Calculations on ZrTiPd2 in P4/mmm with DFT-PBEsol yield a frequency of the lowest Γ-point optical mode (negative values denote imaginary frequencies) of 106.7 cm^-1.
Calculations on the (11-20) face of rhombohedral Pb4SnSeTe4 in R-3m, #166 (9.0 Å thick film) with DFT (LDA) yield an EA of 4.1 eV.